{"compound": "isolated slab with 8 metal-atom layers built from bulk P42/nmc ZrO2 in the (112) orientation", "system": "Miller indices refer to a 3.6 × 3.6 × 5.2 Å cell, 1 O per 37 Å² cell on each surface replaced by 2 F each", "method": "HSE06 on r2SCAN+rVV10 geometries", "remark": "not checked against measurements; it may have no barrier to the lower form; only metastable", "surface energy (mean of both faces, relative to the crystal and free HF and H2O at 0 K) [J/m2]": 0.2, "energy relative to the bulk monoclinic (P21/c) phase and free HF and H2O at 0 K [meV per cation]": 159.7, "energy change from the bare film (per O replaced by 2 F, taking up HF and giving off H2O, negative if favorable) [eV]": -3.184, "magnitude of the difference between its faces' vacuum levels [eV]": 0.01, "change in ionisation energy from the bare film (from the bulk band edge, mean of both faces) [eV]": 2.70}
{"compound": "isolated slab with 5 metal-atom layers built from bulk P42/nmc HfO2 in the (101) orientation", "system": "indexed in a 3.6 × 3.6 × 5.2 Å basis, double-sided replacement of oxygen with NH, 2 per side per 45 Å² cell", "method": "r2SCAN+rVV10", "remark": "not checked against measurements; it may have no barrier to the lower form; only metastable", "surface energy (mean of both faces, relative to the crystal and free NH3 and H2O at 0 K) [J/m2]": 2.2, "energy relative to the bulk monoclinic (P21/c) phase and free NH3 and H2O at 0 K [meV per cation]": 753.9, "energy change from the bare film (per O replaced by NH, taking up NH3 and giving off H2O, negative if favorable) [eV]": 0.959, "energy above the lowest structure found for this film [meV per cation]": 13}
{"compound": "m-Hf0.5Zr0.5O2 (001) slab in vacuum (P21/c, 6 cation layers)", "system": "1 additional O incorporated as peroxide at each surface, cell area 27 Å², Hf and Zr on alternating atomic planes", "method": "PBEsol on r2SCAN+rVV10 geometries", "remark": "not checked against measurements", "surface energy (mean of both faces, relative to the crystal and free O2 at 0 K) [J/m2]": 1.6, "energy relative to the bulk monoclinic (P21/c) phase and free O2 at 0 K [meV per cation]": 438.9, "energy of the crystal that it was cut from relative to the bulk monoclinic (P21/c) phase [meV per cation]": 0.1, "energy change from the bare film (per O added as a peroxide, taking up O2, negative if favorable) [eV]": -0.056, "magnitude of the difference between its faces' vacuum levels [eV]": 0.32}